Computed values

Within HSE06 with spin-orbit coupling where it matters, at 300 K, Mg2BeTe3 [Cmc21] (carriers: holes) is found to have a valence-band DOS effective mass m$_d$* from HSE06 of 0.97 m0. Zn2Be2Se3S [Pmn21] (carriers: holes) was studied in HSE06 with spin-orbit coupling where it matters, at 300 K, where its valence-band DOS effective mass m$_d$* from HSE06 equals 0.69 m0. Within HSE06 with spin-orbit coupling where it matters, at 300 K, chalcopyrite silver thioaluminate is found to have a valence-band DOS effective mass m$_d$* from HSE06 of 5.95 m0. Within HSE06 with spin-orbit coupling where it matters, at 300 K, dialuminum tritelluride [Cmc2$_1$, #36] (carriers: holes) is found to have a valence-band DOS effective mass m$_d$* from HSE06 of 0.78 m0.